| crystal | case | method | smallest sulfur-oxygen bond distance [Å] | longest S-O bond [Å] | O–H bond length [Å] |
|---|---|---|---|---|---|
| gaseous SO(OH)2 | name: sulfurous acid | ωB97X-D3(BJ) | 1.453 | 1.617 | 0.971 |